Calculated properties

Within r2SCAN, with a core hole, Tl2Pd5Se6 (R-3m) (element: Pd) is found to have a mean Pd 3d5/2 binding energy with a core hole of 336.34 eV and a range of the Pd 3d5/2 binding energies over the sites of 1.18 eV. half-Heusler ScPdBi (F-43m) (element: Pd) was studied in r2SCAN, with a core hole, where its mean Pd 3d5/2 binding energy with a core hole equals 337.40 eV and its range of the Pd 3d5/2 binding energies over the sites equals 0.00 eV. SrPd2Bi2 (#11) was studied in r2SCAN, with a core hole, where its mean Pd 3d5/2 binding energy with a core hole equals 336.18 eV and its range of the Pd 3d5/2 binding energies over the sites equals 0.18 eV.